Computed values

## SnHfCd2O6 (space group R3, rhombohedral), under biaxial strain of -3% in the (0001) plane
r²SCAN results
lowest optical phonon at the zone centre (negative if imaginary): 92.27 cm⁻¹
mean electronic relative permittivity: 4.365
long-wavelength refractive index (mean over directions): 2.089
birefringence (extraordinary less ordinary index): -0.009

## In2B3P5 (space group Imm2)
GGA-PBEsol results
lowest optical phonon at the zone centre (negative if imaginary): 41.27 cm⁻¹

## InGaB2Sb4 (space group Amm2)
BEEF-vdW results
lowest optical phonon at the zone centre (negative if imaginary): 27.35 cm⁻¹

## GaCd2AgTe4 (space group I-42m, tetragonal)
r²SCAN results
lowest optical phonon at the zone centre (negative if imaginary): 32.40 cm⁻¹
mean lattice thermal conductivity at 300 K: 2.490 W/(m K)
lattice thermal conductivity across the c axis at 300 K: 2.445 W/(m K)
lattice thermal conductivity along the c axis at 300 K: 2.579 W/(m K)
mean lattice thermal conductivity at 300 K with a single isotope of each element: 2.507 W/(m K)

## Cu2SbTe (space group Amm2, orthorhombic)
MACE-MPA-0 (machine-learned potential) results
lowest optical phonon at the zone centre (negative if imaginary): 63.40 cm⁻¹

## CsY2RbS4 (space group P-6m2, hexagonal)
GGA-PBEsol results
lowest optical phonon at the zone centre (negative if imaginary): 46.62 cm⁻¹
mean electronic relative permittivity: 5.139
long-wavelength refractive index (mean over directions): 2.267
birefringence (extraordinary less ordinary index): -0.182

## In2Ca2S5 (space group P-3m1, trigonal), under biaxial strain of -0.8% in the (0001) plane
HSE06+D3 results
lowest optical phonon at the zone centre (negative if imaginary): 26.30 cm⁻¹

## KGeP (space group P63mc)
GGA-PBEsol results
lowest optical phonon at the zone centre (negative if imaginary): 53.82 cm⁻¹